Q: What does r2SCAN give for Ta6MgC3S6 [C2/m]?
A: The L* is 60, the colour parameter a* is 0.00, the b* (CIELAB color) is -11 and the CIELAB chroma C* is 11.

Q: What does r2SCAN give for Co2Ni3Se8 [C2/m]?
A: The electronic density of states at the Fermi level N(EF) is 0.43 per eV per atom.

Task: estimate the r2SCAN result for Ga2PdMgBa [Imm2].
Answer: Ga 4p electron count per atom (filled states) 2.7 and Ga 4p-band center vs. EF (occupied states) -2.15 eV

Q: What does r²SCAN+rVV10 give for Na2Pb3NpS6 [C2/m]?
A: The maximum integrated spin magnetization within an atomic sphere is 2.96 Bohr magnetons.